compound	case	method	frequency of the lowest Γ-point optical mode (negative values denote imaginary frequencies) [cm⁻¹]
alpha-Pt2Si	+3.6% shear deformation between [110] and [001]	HISS	146.3